compound & case & theory & remark & result \\
\hline
Ta(HN(CH3)2)(N(CH3)2)3(NH) adsorbed on N-terminated ε-TaN(10-11) & - & rev-vdW-DF2 & this method missed its lab check & formation energy ΔEf with respect to solid tantalum and gaseous CH4, NH3 and H2 2.22 eV \\
cyclo-CCCH2CHCHCHCH2CH adsorbed on Rh(111) & - & r2SCAN+rVV10//rev-vdW-DF2 & the same calculation in rev-vdW-DF2 missed its lab check; the slab's lower magnetic state isn't used & ΔE_form (ref. CH4(g) and H2(g)) 7.86 eV \\
CH3CNCH on Ni-terminated δ-Ni2Si(100), axes b < a < c & - & rev-vdW-DF2 & this method missed its lab check & ΔEf (vs. CH4(g), NH3(g), H2(g)) 3.91 eV \\
Mo(N(CH3)2) adsorbed on Si-terminated tetragonal MoSi2(112) & - & optB88-vdW//rev-vdW-DF2 & the same calculation in rev-vdW-DF2 missed its lab check & formation energy ΔEf with respect to solid molybdenum and gaseous CH4, NH3 and H2 0.97 eV \\
interstitial molecular N2 in amorphous gallium zinc oxide (Ga:Zn = 1:1) & at a site beside a void where it rests at charge 0 as an N2 molecule, with N bonded to no metal, and N bonded to no metal, Fermi level at the conduction band minimum, against N2 gas & HISS & a learned potential made the glass; not checked against measurements; without dispersion; one site in one model & defect formation energy E^f[X^q] for q = 0 0.90 eV \\
a-InGaZnO4 with interstitial O & at a site where it rests at charge 0 as a peroxide ion, with O bonded to Ga at 1.88 Å, Zn at 2.07 Å, and O bonded to Zn at 2.00 Å, Zn at 2.22 Å, Fermi level at the conduction band minimum, against ½O2 & HSE06 hybrid DFT & a learned potential made the glass; not checked against measurements, and a related check on crystals missed; one site in one model; includes a lasting rearrangement of the glass & defect formation energy E^f[X^q] for q = -2 -0.95 eV \\
(CH3)3CNH/Mo(321) adsorption system & - & r2SCAN+rVV10//rev-vdW-DF2 & the same calculation in rev-vdW-DF2 missed its lab check & ΔEf (vs. CH4(g), NH3(g), H2(g)) 0.75 eV \\
nitrogen incorporated in place of oxygen in an amorphous oxide of In, Ga and Zn in the atomic ratio 2:1:3 & at an O site originally bonded to In at 2.19 Å, In at 2.22 Å, In at 2.23 Å, In at 2.25 Å, Fermi level at the conduction band minimum, against ½N2 and ½O2 & HSE06 hybrid DFT & a learned potential made the glass; not checked against measurements, and a related check on crystals missed; one site in one model & defect formation energy E^f[X^q] for q = +1 5.54 eV; defect formation energy E^f[X^q] for q = -1 4.03 eV \\
SiH3SiH2 on the (0001) surface of ruthenium precovered with 5.9 oxygen atoms per nm² & 1.02 nm² cell & r2SCAN+rVV10//rev-vdW-DF2 & the same calculation in rev-vdW-DF2 missed its lab check on clean surfaces; an adsorbate has partly split & ΔE_form (ref. SiH4(g) and H2(g)) -4.08 eV \\
an O vacancy in amorphous In-Ga-Zn oxide (In:Ga:Zn = 5:1:3) & mean over sites, Fermi level at the conduction band minimum, against ½O2 & HSE06 hybrid DFT & a learned potential made the glass; not checked against measurements & defect formation energy E^f[X^q] for q = +2 2.55 eV \\
CH2CHCH(CH2)O/Ir(111) adsorption system & - & rev-vdW-DF2 & this method missed its lab check & ΔEf (vs. CH4(g), H2O(g), H2(g)) 3.19 eV \\
atomic Co adsorbed on Al/Co-terminated CoAl(110) & - & optB88-vdW//rev-vdW-DF2 & the same calculation in rev-vdW-DF2 missed its lab check; the program warned about an electronic state & formation energy with respect to Co(s) 0.91 eV \\
Al(N(CH3)2) adsorbed on Al/Ni-terminated NiAl(110) precovered with 6.4 O per nm² & 0.94 nm² cell & optB88-vdW//rev-vdW-DF2 & the same calculation in rev-vdW-DF2 missed its lab check on clean surfaces; the search may have missed a lower arrangement of the layer & formation energy ΔEf with respect to solid aluminum and gaseous CH4, NH3 and H2 -0.24 eV; ΔE_ads relative to the clean surface (positive = weaker adsorption) -0.74 eV \\
Mo((CH3)3CNH)((CH3)3CN)(NH) adsorbed on Mo/N-terminated β-Mo2N(001) & - & rev-vdW-DF2 & this method missed its lab check & formation energy ΔEf with respect to solid molybdenum and gaseous CH4, NH3 and H2 2.59 eV \\
interstitial H near the interface of orthorhombic Hf0.5Zr0.5O2(100) on amorphous SiO2 & 4.1 Å into the orthorhombic Hf0.5Zr0.5O2 from interface 1, bonded to 1 O at charge +1, bonded to 1 Hf + 1 Zr at charge -1, Fermi level at the VBM of orthorhombic Hf0.5Zr0.5O2, against H2 molecules & HISS & one site in one model; not checked against measurements & E^f (q = +1) -3.34 eV; E^f (q = -1) 5.79 eV \\
SiF2I on CsCl-structured RuSi(110), mixed Ru/Si termination & - & RPBE//rev-vdW-DF2 & the same calculation in rev-vdW-DF2 missed its lab check & E_f (vs. HF(g), SiH4(g), HI(g), H2(g)) -3.75 eV \\
one H atom captured in an O vacancy in a-InGaZnO_x (In:Ga:Zn = 3:1:1) & mean over 5 sites with 2 In + 2 Zn around the site, Fermi level at the conduction band minimum, against ½O2 and ½H2 & HSE06 hybrid DFT & a learned potential made the glass; not checked against measurements & defect formation energy E^f[X^q] for q = +1 2.55 eV \\
NiCp adsorbed on Ni/Si-terminated NiSi(010) (axes b < a < c) & - & rev-vdW-DF2 & this method missed its lab check & formation energy relative to Ni(s), CH4(g) and H2(g) 4.00 eV \\
W_ad on bcc-W(111) & ideal cut & r2SCAN meta-GGA & not checked against measurements; this ideal face wouldn't be stable in equilibrium & formation energy referenced to the bulk 0.14 eV \\
substitutional N on the O site in amorphous Ga-Zn-O (Ga:Zn = 2:1) & at an O site originally bonded to Ga at 1.86 Å, Ga at 1.92 Å, Ga at 2.02 Å, Fermi level at the conduction band minimum, against ½N2 and ½O2 & HISS & a learned potential made the glass; not checked against measurements, and a related check on crystals missed; one site in one model & defect formation energy E^f[X^q] for q = -1 2.99 eV \\
CH2CHC on Si-terminated C54-TiSi2(111) & - & RPBE//rev-vdW-DF2 & the same calculation in rev-vdW-DF2 missed its lab check & ΔE_form (ref. CH4(g) and H2(g)) 4.34 eV \\
an interstitial N2 molecule in amorphous In-Ga-Zn oxide (In:Ga:Zn = 2:3:1) & at a site beside a void where it rests at charge 0 as an N2 molecule, with N bonded to no metal, and N bonded to no metal, Fermi level at the conduction band minimum, against N2 gas & r2SCAN meta-GGA & a learned potential made the glass; not checked against measurements; without dispersion; one site in one model & defect formation energy E^f[X^q] for q = 0 1.27 eV \\
Ti(HN(CH3)2)(N(CH3)2)(NH2)Cp adsorbed on N/Ti-terminated TiN(100) & - & RPBE//rev-vdW-DF2 & the same calculation in rev-vdW-DF2 missed its lab check & formation energy ΔEf with respect to solid titanium and gaseous CH4, NH3 and H2 10.31 eV \\
H-occupied O vacancy in amorphous Ga-Zn oxide with Ga:Zn = 1:2 & mean over 4 sites with 2 Ga + 1 Zn around the site, Fermi level at the conduction band minimum, against ½O2 and ½H2 & HSE06 hybrid DFT & a learned potential made the glass; not checked against measurements; some of its traps are shallow in r2SCAN, and may ionise in a larger cell & defect formation energy E^f[X^q] for q = -1 4.67 eV \\
adsorbed SiHI2 on the Si-terminated (011) surface of MnP-type RhSi (axis convention b < a < c) & - & RPBE//rev-vdW-DF2 & the same calculation in rev-vdW-DF2 missed its lab check; some starts fell apart, so it may be short-lived & ΔEf (vs. HI(g), SiH4(g), H2(g)) -2.04 eV \\
Cu(cyclo[CH2CH2CHCHCH2CHCHCH])(hfac) adsorbed on Cu(111) & hfac: hexafluoroacetylacetonate & rev-vdW-DF2 & this method missed its lab check; some starts fell apart, so it may be short-lived & reaction energy of formation from solid copper and the gases CH4, H2O, HF and H2 17.56 eV \\
adsorbed Al(CH3)I on Al-terminated θ-CuAl2(001) & - & RPBE//rev-vdW-DF2 & the same calculation in rev-vdW-DF2 missed its lab check & formation energy ΔEf with respect to solid aluminum and gaseous CH4, HI and H2 -0.94 eV \\
CHCHCHCHCH on Si-terminated CoSi2(111) & - & r2SCAN+rVV10//rev-vdW-DF2 & the same calculation in rev-vdW-DF2 missed its lab check & ΔE_form (ref. CH4(g) and H2(g)) 5.73 eV \\
an O vacancy near the interface of amorphous HfO2 on amorphous InGa3Zn2O8 & 4.0 Å into the amorphous InGa3Zn2O8 from interface 2, at a site bonded to 1 Ga + 3 In, Fermi level at the VBM of amorphous InGa3Zn2O8, against O2 molecules & HSE06 hybrid DFT & one site in one model; includes a wider rearrangement of the stack; not converged with the cell's size; a lower structure may be missing; not checked against measurements & E^f (q = +2) -3.08 eV \\
two H trapped at one O vacancy in amorphous In–Zn–O with an In:Zn cation ratio of 2:1 & mean over sites, Fermi level at the conduction band minimum, against ½O2 and ½H2 & HSE06 (relaxed in HSE06) & a learned potential made the glass; not checked against measurements & defect formation energy E^f[X^q] for q = +2 1.39 eV; defect formation energy E^f[X^q] for q = 0 3.38 eV \\
atomic P adsorbate on the Si termination of PtSi(011) (b < a < c) & - & optB88-vdW//rev-vdW-DF2 & the same calculation in rev-vdW-DF2 missed its lab check & ΔE_form (ref. PH3(g) and H2(g)) -0.19 eV \\
Al(C2H5)3Br adsorbed on Al/Sc-terminated Al3Sc(111) & - & r2SCAN+rVV10//rev-vdW-DF2 & the same calculation in rev-vdW-DF2 missed its lab check & formation energy ΔEf with respect to solid aluminum and gaseous HBr, CH4 and H2 1.97 eV \\